Calculated properties

| crystal | symmetry | theory | magnetic moment [μB per atom] |
|---|---|---|---|
| fluorite-type scandium(II) hydride | - | DFT (r2SCAN) | 0.00 |
| AgMg2InS4 | Pmn21 | DFT (r2SCAN) | 0.00 |